Calculated properties

| Compound | Case | Method | Remark | Result |
|---|---|---|---|---|
| free-standing (101) slab of tetragonal (P42/nmc) HfO2 with 5 cation layers | indexed on a 3.6 × 3.6 × 5.2 Å cell, with 5 H2O taken up on each face per 45 Å² cell | r²SCAN on r²SCAN+rVV10 geometries | the same calculation in r2SCAN+rVV10 missed its lab check; it may have no barrier to the lower form; only metastable | surface energy (mean of both faces, relative to the crystal and free H2O at 0 K) -0.6 J/m2; energy change from the bare film (per H2O taken up, negative if favorable) -1.060 eV |
| a free-standing (111) film of 2 cation layers cut from monoclinic (P21/c) ZrO2 | with 4 × (O replaced by 2 F) on each face per 49 Å² cell | HSE06 on r²SCAN+rVV10 geometries | not checked against measurements | surface energy (mean of both faces, relative to the crystal and free HF and H2O at 0 K) -0.7 J/m2; energy relative to the bulk monoclinic (P21/c) phase and free HF and H2O at 0 K -573.2 meV per cation; energy change from the bare film (per O replaced by 2 F, taking up HF and giving off H2O, negative if favorable) -1.515 eV; magnitude of the difference between its faces' vacuum levels 0.00 eV; change in ionisation energy from the bare film (from the bulk band edge, mean of both faces) 2.99 eV |
| unsupported 4-cation-layer (010) slab cleaved from ferroelectric o-Hf0.5Zr0.5O2 (Pca21) | polar axis c, Hf and Zr in alternate planes, with 2 H2O taken up on each face per 27 Å² cell | LDA on r²SCAN+rVV10 geometries | the same calculation in r2SCAN+rVV10 missed its lab check | surface energy (mean of both faces, relative to the crystal and free H2O at 0 K) -0.4 J/m2; energy change from the bare film (per H2O taken up, negative if favorable) -2.014 eV |